First-principles data

Crystal  Symmetry  Theory  Remark  Result
orthorhombic Mo3TaS8  Imm2  r2SCAN+rVV10  -  density of states within about 0.4 eV of the Fermi level 0.248 states/eV per atom
tetragonal Sc2YLaO6  P4/mmm  SevenNet-0 (machine-learned potential)  without LO-TO splitting  highest zone-center phonon frequency 767 cm-1